Computed values

compound, case, method, remark, electric quadrupole interaction constant C_Q(⁶⁷Zn) [MHz], quadrupole asymmetry parameter η
amorphous indium-zinc oxide (1:2 In:Zn), "Zn atom (neighbours O at 1.97, 2.00 and 2.04 Å; H at 1.67 Å; nearest metal Zn at 2.79 Å; 1.67 Å from the defect) at an O vacancy holding one H (charge +1; as H on metal; the missing O was bonded to 4 Zn; nearest metals Zn at 1.9 Å, Zn at 1.9 Å, Zn at 2.4 Å, Zn at 3.1 Å and Zn at 3.2 Å)", r2SCAN, such values missed their lab check; a learned potential made the glass, 14.8, 0.36